YKO2 (R-3m) by r2SCAN shifted to the HSE06 gap → direct absorption edge (α = 1 μm⁻¹) 5.81 eV, theoretical onset energy in excess of the band gap E_g 0.19 eV, direct absorption edge (α = 10 μm⁻¹) 5.97 eV, absorption coefficient at 589 nm from direct transitions 0.00 per μm, η_max of an ideal 0.5 μm thick solar cell (direct transitions only) 0.0 %
Pd2MnNa2O6 (C2/m) by r2SCAN+U shifted to the HSE06 gap → principal refractive index at 589 nm (16° from a) 1.70, refractive index (589 nm, 34° from c) 2.12, principal refractive index at 589 nm (3° from b) 2.99